Simulation summary

| compound | case | method | remark | result |
|---|---|---|---|---|
| clean (010) face of orthorhombic NiSi (Pnma, shortest axis b) | W atom (in Cl4W; bonded to 4 Cl, and to Si and Ni of the surface) of reacted WCl5 (split into Cl4W (on Ni and Si) and Cl (on Si)), coverage 0.89 per nm² | PBEsol ΔSCF on r²SCAN+rVV10 geometries | not checked against measurements; the thin slab distorts; the surface is metastable, as it has a lower form; other products may be lower; about the mean of a spin-split line; less sure for a transition metal in a compound | work-function-corrected W 4f7/2 binding energy shift vs. W with 6 bonded F neighbours in WF6 vapour (Φ of the adsorbate-free surface added) -8.59 eV |
| bare Ir(111) slab | W atom (in Cl3W; bonded to 3 Cl, and to 4 Ir of the surface) of the adsorbed product of the step WCl4* → WCl3* + Cl* (earlier: WCl5 dissociates at its bond to Cl), coverage 0.98 per nm² | PBEsol ΔSCF on r²SCAN+rVV10 geometries | not checked against measurements; the product may have lower forms; less sure for a transition metal in a compound | work-function-corrected W 4f7/2 binding energy shift vs. W with 6 bonded F neighbours in WF6 vapour (Φ of the adsorbate-free surface added) -7.27 eV |
| bare Cu(111) slab | W atom (bonded to 4 N) of intact adsorbed W(NtBu)2(NMe2)2, coverage 0.67 per nm² | RPBE ΔSCF on r²SCAN+rVV10 geometries | not checked against measurements; less sure for a transition metal in a compound | core-level W 4f7/2 binding-energy shift (relative to W bonded to 4 N in gaseous W(NtBu)2(NMe2)2, after adding the adsorbate-free surface's work function) -0.23 eV |
| hydroxylated monoclinic HfO2(-111), with 2.3 terminal OH and 2.3 bridging OH per nm² | W atom (in C10H24N3W; bonded to 3 N, and to 2 O of the surface) of the adsorbed product of the step O-H* + W(NtBu)2(NMe2)2 → O-W(NtBu)2(NMe2)* + HNMe2, coverage 0.76 per nm² | HSE06 ΔSCF on r²SCAN+rVV10 geometries | not checked against measurements; the product may have lower forms; less sure for a transition metal in a compound | core-level W 4f7/2 binding-energy shift (relative to W bonded to 4 N in gaseous W(NtBu)2(NMe2)2) 0.63 eV |